First-principles data

compound, space group, system, theory, remark, result, expt.
Mg-Ag-Al compound MgAg2Al2, "C2/m, No. 12", biaxially strained by +2.4% in the (001) plane, HSE06, doubtful, total energy per atom referenced to zero strain 7.982 meV per atom, -
silicon monotelluride (SiTe), "Cmc21, No. 36", -, PET-OMAD-S+D3(BJ) (machine-learned potential), doubtful: it relaxed to a cell whose proportions differ from the given one's by over 8%, V/N 25.2 Å3/atom, -
LaRuNiP2 (lanthanum ruthenium nickel phosphide), "I-4m2, No. 119", -, MACE-MPA-0 (machine-learned potential), -, lowest Γ-point phonon frequency excluding acoustic modes (imaginary reported as negative) 63.54 1/cm, -
Li2SrSe2 (lithium strontium selenide), "P-3m1, No. 164", -, G0W0+BSE, -, 589 nm refractive index with excitonic contributions included 2.248, -
cubic spinel zinc gallate, -, -, r2SCAN, -, computed band gap 3.24 eV, -
Hg3HfTi2N6 (mercury hafnium titanium nitride), "C2/m, No. 12", -, PET-OMat-S (machine-learned potential), -, B0 152 GPa, -
Sr2GeSiN4, "I-4, No. 82", fixed Ca2GeSiN4 cell, HSE06, -, computed smallest direct gap 5.329 eV, -
Ca3Si5, P-62m, -, HSE06, without LO-TO splitting, ω_max(Γ) 468 1/cm, -
Mn2AlGe (manganese aluminum germanide), "I4mm, No. 107", -, PBEsol, -, V/N 13.2 Å3/atom, -
Al-Co-Ru-Ni compound AlCoRuNi, "Pmmm, No. 47", -, PBEsol+DMFT, -, largest paramagnetic-state d-shell local moment at long times 1.454 Bohr magnetons; largest unscreened (instantaneous) d-shell local moment 1.836 Bohr magnetons; quasiparticle mass enhancement 3.594, -
Zn-La-Al compound Zn3LaAl8, "P3m1, No. 156", -, r²SCAN-L, -, "near-Fermi-level density of states (DOS, window half-width ≈ 0.4 eV) 0.452 states/eV per atom", -
RhCd, P213, on the lattice of RhSn, r2SCAN, -, average nearest-neighbour interatomic distance 2.728 Å; Cd-site bond length averaged over the 13 nearest neighbours 2.956 Å, -
CdLa3O (cadmium lanthanum oxide), "Pm-3m, No. 221", under uniaxial strain of -1% in the [110] direction, r2SCAN, -, density 6.923 g/cc; average nearest-neighbour interatomic distance 2.741 Å; smallest first-neighbour distance of lanthanum 2.533 Å; maximum distance from La to its first-shell neighbors 2.548 Å; mean transverse strain ε_trans 0.264 %, -
Ca2Sb2O7, P-1, -, r2SCAN, -, density 4.408 g/cc; average nearest-neighbour interatomic distance 1.961 Å; unit-cell edge length a 6.915 Å; b lattice parameter 7.314 Å; unit-cell parameter c 7.363 Å; first-shell ⟨d⟩ at the Sb site 1.920 Å, -
In2AlPSb2, "I-4m2, No. 119", -, LDA, doubtful: the gap is so narrow that the bands may be inverted, CBM effective mass 0.03 mₑ, -
gallium arsenide (GaAs), -, -, MGGAC, -, computed band gap 2.05 eV, band gap = 1.35 eV (direct)
La5SbP4, "Immm, No. 71", -, r2SCAN, -, "near-Fermi-level density of states (DOS, window half-width ≈ 0.2 eV) 0.064 states/eV per atom", -
Ag3TiF7 (silver titanium fluoride), "R3m, No. 160", "+2% [11-20] uniaxial strain, lateral dimensions fixed", PBEsol, -, low-frequency dielectric constant 11.8, -
W-Pt-Co-Cu compound W3Pt6CoCu2, "Cmmm, No. 65", -, r2SCAN, -, average bond length from Co to its 12 closest atoms 2.712 Å, -
Ag4TeS7, "P1, No. 1", -, r2SCAN, doubtful, hole effective mass (harmonic mean over directions) 0.829 mₑ, -
AlGaAsSb, "Cc, No. 9", -, TASK, -, CBM effective mass 0.19 mₑ, -
In5As2Sb3, "R3m, No. 160", biaxially strained by -0.75% in the (11-20) plane, r2SCAN, -, out-of-plane strain normal to (11-20) 0.562 %, -
Cs2SCl6, "Fm-3m, No. 225", -, r2SCAN, -, hole effective mass (harmonic mean over directions) 2.634 mₑ, -
Cs2Rb2Mg3CdP4, Fmm2, -, PBEsol, -, computed band gap 1.19 eV, -